First-principles data

- HgSe (No. 154): AM05 computed min. direct gap 1.127 eV [experimental value: HgSe (F-43m): band gap = 0.0 eV (zero-gap material)]
- CdSiN2 (No. 160), (0001)-plane biaxial strain: +1%, cell clamped out of plane: DFT (r2SCAN) computed band-gap energy 0.00 eV
- 2H-AlN: r2SCAN+D3(BJ) hole conductivity effective mass (directional harmonic mean) 0.684 mₑ
- γ-TiH (P42/mmc), -2.4% biaxial strain in the (001) plane: MACE-MPA-0 (machine-learned potential) average volume per atom 9.7 Å³ per atom